Ag13In2 (110) [P-1, no. 2], 7.8 Å thin film; PET-OMAD-S (machine-learned potential); surface energy 1.14 J/m²
Ru3PtAl4 (11-20) [R-3m, no. 166], 4.2 Å thin film; DFT-HSE06 (remark: doubtful: it includes the strain energy of another functional's geometry); surface energy 2.64 J/m²
Al2SSe2 (010) [Imm2, no. 44], 11.3 Å thin film; HISS (remark: doubtful: it includes the strain energy of another functional's geometry); surface energy 0.60 J/m²
Mg2RhAu (110) [Fm-3m, no. 225], 4.5 Å thin film; DFT-PBEsol; surface energy 1.21 J/m²
Ti2VMo2 (0001) [R-3m, no. 166], 9.0 Å thin film; DFT-HSE06 (remark: doubtful: it includes the strain energy of another functional's geometry); surface energy 2.50 J/m²
TaRu6Ga5 (010) [Cmmm, no. 65], 12.8 Å thin film; DFT-PBEsol; surface energy 2.06 J/m²
GdCu [Pm-3m], (110) surface, 7.3 Å film; DFT-r2SCAN; surface energy 1.09 J/m²
BiMnO3 [Pnma], (001) surface, 10.8 Å film; DFT-PBEsol; surface energy 0.79 J/m²